[B2GP-PLYP-D3(BJ)//ωB97X-D3(BJ)] the gas-phase dissociation TiH(iPr)3 → Ti(iPr)3 + H (remark: not checked against measurements): BDE(0 K) = 2.96 eV
[r2SCAN-D4//ωB97X-D3(BJ)] dissociation of BCl2(NiPr2) into BCl(NiPr2) and Cl in the gas phase (remark: not checked against measurements): BDE(0 K) = 4.88 eV
[PBE0-D3(BJ)//ωB97X-D3(BJ)] gas-phase dissociation Ge(MeCp)2 → Ge(MeCp) + MeCp (remark: not checked against measurements): BDE(0 K) = 2.67 eV
[B2GP-PLYP-D3(BJ)//ωB97X-D3(BJ)] the gas-phase dissociation SbCl3(PMe3) → SbCl3 + PMe3 (remark: not checked against measurements): BDE(0 K) = 0.75 eV
[r2SCAN-D4//ωB97X-D3(BJ)] gas-phase dissociation Ir(iPr-amd)(C2H4) → Ir(iPr-amd) + C2H4, iPr-amd: N,N'-diisopropylacetamidinato (remark: not checked against measurements): BDE(0 K) = 2.71 eV
[CCSD(T)//ωB97X-D3(BJ)] the gas-phase dissociation MoMeCl5 → MoCl5 + CH3 (remark: not checked against measurements; some of this molecule's thresholds have a large triples correction): BDE(0 K) = 0.56 eV
[r2SCAN-D4//ωB97X-D3(BJ)] gas-phase dissociation Mg(OH)(dmap) → Mg(OH) + dmap, dmap: 1-dimethylamino-2-propoxo (remark: not checked against measurements): BDE(0 K) = 4.43 eV
[ωB97M-V//ωB97X-D3(BJ)] gas-phase dissociation BCpMe2 → BMe2 + Cp (remark: not checked against measurements): BDE(0 K) = 3.69 eV
[CCSD(T)//ωB97X-D3(BJ)] gas-phase dissociation TiCl2(OMe)2 → TiCl2(OMe) + OCH3 (remark: not checked against measurements; some of this molecule's thresholds have a large triples correction): BDE(0 K) = 4.24 eV
[CCSD(T)//ωB97X-D3(BJ)] the gas-phase dissociation Htriaz → CH3CHNNNHCH(CH3)2 + CH3, parent molecule: 1,3-diisopropyltriazene (remark: not checked against measurements): BDE(0 K) = 3.03 eV
[PBE0-D3(BJ)//ωB97X-D3(BJ)] V–CMe3 bond dissociation in gas-phase V(CMe3)Cl3, giving VCl3 + CMe3 (remark: not checked against measurements): BDE(0 K) = 1.55 eV
[B2GP-PLYP-D3(BJ)//ωB97X-D3(BJ)] unimolecular gas-phase decomposition of AsCl2(NiPr2) to AsCl2 + NiPr2 (remark: not checked against measurements): BDE(0 K) = 2.61 eV
[CCSD(T)//ωB97X-D3(BJ)] dissociation of SnF4(C2H4) into SnF3(C2H4) and F in the gas phase (remark: not checked against measurements): BDE(0 K) = 4.65 eV
[CCSD(T)//ωB97X-D3(BJ)] gas-phase dissociation SnCl2(SMe2) → SnCl(SMe2) + Cl (remark: not checked against measurements): BDE(0 K) = 4.02 eV
[CCSD(T)//ωB97X-D3(BJ)] gas-phase dissociation ZnEt2(OH2) → ZnEt(OH2) + C2H5 (remark: not checked against measurements): BDE(0 K) = 3.02 eV
[ωB97M-V//ωB97X-D3(BJ)] the gas-phase dissociation BH2(NiPr2) → BH2 + NiPr2 (remark: not checked against measurements): BDE(0 K) = 5.63 eV